amorphous-phase InGaZnO4, O atom (bonded to 2 In, 1 Ga and 1 Zn; 3.42 Å from the defect) at interstitial H (charge +1; as a hydroxyl; nearest metals Ga at 2.3 Å, In at 2.6 Å, Ga at 2.6 Å, Zn at 2.7 Å and Ga at 2.9 Å) by r²SCAN (remark: not checked against measurements; a learned potential made the glass; without the cell's charged background, about 0.2 eV higher per unit of positive charge; with the core hole its sign may differ) → initial-state O 1s binding-energy shift (relative to its element's mean in the defect-free film) -0.37 eV, initial-state O 1s binding-energy shift (relative to the same atom without the defect) -0.04 eV
amorphous In-Ga-Zn-O (In:Ga:Zn = 2:1:1), O atom (bonded to 3 In; 3.11 Å from the defect) at an O vacancy holding one H (charge -1; as H on metal; the missing O was bonded to 3 In and 1 Ga; nearest metals In at 1.8 Å, In at 2.4 Å, Ga at 2.6 Å, In at 3.5 Å and In at 3.6 Å) by r²SCAN (remark: not checked against measurements; a learned potential made the glass; it may ionize in a larger cell; metals trap two of the electrons, and in HSE06 such forms are almost never as stable as charge +1; includes a lasting rearrangement of the glass; without the cell's charged background, about 0.2 eV higher per unit of positive charge; with the core hole its sign may differ) → initial-state O 1s binding-energy shift (relative to its element's mean in the defect-free film) -0.60 eV, initial-state O 1s binding-energy shift (relative to the same atom without the defect) -0.09 eV